DFT (LDA) run on monoclinic BrGaI₂ (C2/m) finished: lowest optical phonon at the zone centre (negative if imaginary) = 28.06 cm⁻¹
optB88-vdW run on hexagonal CrIr₅ (P6̄2m) finished: volume = 14.2 Å³ per atom
DFT-r2SCAN run on trigonal CN₃Nb₂V₂ (P3m1) finished: density of states within about 0.2 eV of the Fermi level = 0.506 states/eV per atom
DFT-r2SCAN run on rhombohedral Al₃As₃In₂P₂ (R3m), under 1.5 GPa pressure finished: volume = 23.5 Å³ per atom